Calculated properties

Compound  System  Method  Remark  TS distance between the H and Si atoms that become bonded [Å]  R(B-H) in the transition-state geometry, bond broken [Å]  Lower bound on the imaginary frequency of the transition state [cm-1]
otherwise H-covered 3C-SiC(001)-2×1  reaction BH2* → BH* + H* (decomposition of an adsorbed fragment; the group's H moves to a surface Si atom that is bonded to its site) at the two atoms of one dimer (Si-BH2 and bare Si), 1.52 nm² surface cell  r2SCAN+rVV10  other bonds change too; the surface rearranged as it relaxed  2.78  2.14  647